| Crystal | Space group | Case | Method | Remark | Result |
|---|---|---|---|---|---|
| Ba₂ZnCd₃Ge₄ | #21 | constrained to the Ba₂MgCd₃Ge₄ lattice | r²SCAN | doubtful | mean density of states in a window of roughly ±0.2 eV centred on EF 0.277 states/eV per atom |
| Zn₃ScS₄ | #65 | - | vdW-DF-C09 | - | mean density of states in a window of roughly ±0.2 eV centred on EF 0.344 states/eV per atom |
| Ru₂Rh | #155 | - | optB88-vdW | - | mean density of states in a window of roughly ±0.2 eV centred on EF 0.913 states/eV per atom |
| SrCaMg₄Ga₂Sn₂ | #38 | - | HSE | - | mean density of states in a window of roughly ±0.2 eV centred on EF 0.236 states/eV per atom |
| C40 vanadium disilicide | - | biaxially strained by +2% in the (112̄0) plane, cell otherwise fixed | WC | - | mean density of states in a window of roughly ±0.2 eV centred on EF 0.610 states/eV per atom |
| Ta₂CN | #36 | - | GGA-PBEsol | - | mean density of states in a window of roughly ±0.2 eV centred on EF 0.506 states/eV per atom |
| NbRh₃Ga₂ | #123 | - | MS2 | - | mean density of states in a window of roughly ±0.2 eV centred on EF 0.314 states/eV per atom |
| HfZn | #129 | - | r²SCAN | - | mean density of states in a window of roughly ±0.2 eV centred on EF 0.611 states/eV per atom; Fermi-surface average of vF 3.795 10⁵ m/s |